Calculated properties

Q: What does r2SCAN meta-GGA give for CuScBaTe3 in Cmcm?
A: The orientationally averaged effective hole mass (harmonic average) is 0.311 m_e.